First-principles data

When tetragonal Cu4Si (I4/m, tetragonal) (+0.75% uniaxial strain along [001]) is calculated with GGA-PBEsol (remark: without LO-TO splitting), the ω_max(Γ) is 279 cm⁻¹. When CrPt4 (I4/m) is calculated with GGA-PBEsol (remark: not the ground state), the DOS within ~0.2 eV of EF is 1.260 states/eV per atom, the electron spin polarization in an energy window around EF is 10.32 %, the modulus of rigidity (Hill average) is 115.7 GPa, the Hill-averaged Young's modulus is 302.2 GPa, the C11 is 406.6 GPa and the C12 is 177.9 GPa. When rhombohedral Bi3SbSe3Te3 (R3m, rhombohedral) is calculated with rVV10, the calculated E_gap is 0.16 eV. We ran PET-OMAD-S (machine-learned potential) on CsRb4I2Cl3 (Immm) and found that its atomic volume is 41.6 Å^3/atom. When trigonal RbMgSbBr6 (P312, trigonal) is calculated with r2SCAN-L, the calculated E_gap is 3.14 eV. When Ti5Cu3 (P4/mmm) is calculated with HSE, the ΔEf is -0.06 eV atom⁻¹. When monoclinic BiSbSSe2 (C2/m, monoclinic) is calculated with DFT-LDA (remark: doubtful: it includes the strain energy of another functional's geometry), the ΔEf is -0.32 eV atom⁻¹. We ran rVV10 on monoclinic ordered BiSbSe0.5Te2.5 (C2/m, monoclinic) and found that its modulus of rigidity (Hill average) is 19.47 GPa, its Hill-averaged Young's modulus is 49.09 GPa, its max. Γ phonon freq. (computed cell) is 150.1 cm⁻¹, its energy of mixing ΔE_mix (reference states: Sb4SeTe5 and Bi4SeTe5, both in space group C2/m) is 5.223 meV per atom and its polycrystalline Poisson's ratio ν (Hill average) is 0.261. We ran MACE-MPA-0 (machine-learned potential) on tetragonal Ba2Cd2As2O (I4/mmm, tetragonal) and found that its incompressibility is 46 GPa. We ran r²SCAN on SnSiGe2 (P3m1) (at 1.5 GPa) and found that its atomic volume is 24.4 Å^3/atom. We ran GGA-PBEsol on trigonal ordered MgBeS0.5Se1.5 (P3m1, trigonal) and found that its atomic volume is 20.5 Å^3/atom. When 2Ha-TaSe2 (+3.38% shear strain between [1-100] and [0001]) is calculated with HSE06+D3(BJ) (remark: without LO-TO splitting), the ω_max(Γ) is 286 cm⁻¹. When orthorhombic Zr2WN3 (Immm, orthorhombic) is calculated with HSE, the calculated E_gap is 0.00 eV. We ran r²SCAN on tetragonal RuCoNiAl3 (P4mm, tetragonal) (+1% biaxial strain in the (001) plane) (remark: doubtful) and found that its free-carrier plasma energy in the c direction is 3.475 eV. We ran r2SCAN+rVV10+SOC on tetragonal KCd2AlS4 (I-42m, tetragonal) and found that its harmonic average of the effective mass of holes over crystal directions is 0.558 m_e. When B2 CoGa (Pm-3m) (+4.5% shear strain between [001] and [110]) is calculated with r²SCAN, the DOS within ~0.2 eV of EF is 0.624 states/eV per atom, the mean Fermi speed is 2.618 10⁵ m/s, the E_strain is 8.980 meV per atom and the shearing stress (τ) is 5.610 GPa.